Calculated properties

compound  method  remark  log10 of the rate constant for desorption in s⁻¹ at 200 °C  log10 of the rate constant for desorption in s⁻¹ at 300 °C  log10 of the rate constant for desorption in s⁻¹ at 400 °C
adsorbed N₂ on Ru(0001)  detailed balance with unit sticking on RPBE//rev-vdW-DF2  the same calculation in rev-vdW-DF2 missed its lab check on binding energies  12.6  13.1  13.3